Ta₂Si₄C₃Ge₃ (P3m1)
functional: rev-vdW-DF2
density of states within about 0.4 eV of the Fermi level: 0.432 states/eV per atom

Ta₂NbN₃ (P3), -1.6% [112̄0] uniaxial strain
functional: DFT-r2SCAN
remark: doubtful: the average over energy may be far from the value at the Fermi level itself, and can even change the other way
density of states within about 0.4 eV of the Fermi level: 0.110 states/eV per atom

Pt₅AgCu₃Al₃ (P2/m), biaxially strained by -1% in the (100) plane
functional: DFT-PBEsol
density of states within about 0.4 eV of the Fermi level: 0.217 states/eV per atom
energy relative to the unstrained cell: 2.886 meV/atom
mean in-plane stress, positive in tension: -3.370 GPa

Nb5MoC3N3 (P3m1), +1.5% biaxial strain in the (0001) plane, other dimensions held
functional: DFT-r2SCAN
density of states within about 0.4 eV of the Fermi level: 0.441 states/eV per atom
energy relative to the unstrained cell: 11.00 meV/atom
mean in-plane stress, positive in tension: 10.73 GPa

TaWSe₄ (P3̄m1), biaxially strained by +0.5% in the (0001) plane
functional: DFT (LDA)
density of states within about 0.4 eV of the Fermi level: 0.362 states/eV per atom

Pb₁₁Bi (Pmm2), +0.8% [001] uniaxial strain
functional: optB88-vdW
remark: doubtful
density of states within about 0.4 eV of the Fermi level: 0.523 states/eV per atom

Ti₄Co₇Si₆ (Im3̄m)
functional: DFT-PBE
density of states within about 0.4 eV of the Fermi level: 0.456 states/eV per atom

HfNb3O8 (Immm), at 12 GPa
functional: DFT-r2SCAN
density of states within about 0.4 eV of the Fermi level: 0.407 states/eV per atom

Co₂Ir (I4/mmm), 10 GPa
functional: DFT-PBE
density of states within about 0.4 eV of the Fermi level: 1.287 states/eV per atom
largest spin moment on one atom: 1.430 μB

YMn₃Nb₃Ge₆ (P6mm), (0001)-plane biaxial strain: +1.6%, cell clamped out of plane
functional: DFT-PBEsol
density of states within about 0.4 eV of the Fermi level: 0.520 states/eV per atom
spin polarisation near the Fermi level: 7.78 %
largest spin moment on one atom: 2.095 μB
energy relative to the unstrained cell: 8.312 meV/atom
mean in-plane stress, positive in tension: 4.956 GPa

alpha-pentatantalum trisilicide (I4/mcm), (001)-plane biaxial strain: +2.4%, cell clamped out of plane
functional: DFT-PBEsol
density of states within about 0.4 eV of the Fermi level: 0.383 states/eV per atom
energy relative to the unstrained cell: 28.94 meV/atom
mean in-plane stress, positive in tension: 11.74 GPa

ordered W₀.₅Mo₀.₅N (R3)
functional: DFT-PBEsol
density of states within about 0.4 eV of the Fermi level: 0.449 states/eV per atom
shear modulus (Hill average): 248.1 GPa
Young's modulus (Hill average): 616.0 GPa
elastic constant C11: 642.2 GPa
elastic constant C12: 240.8 GPa
elastic constant C13: 251.7 GPa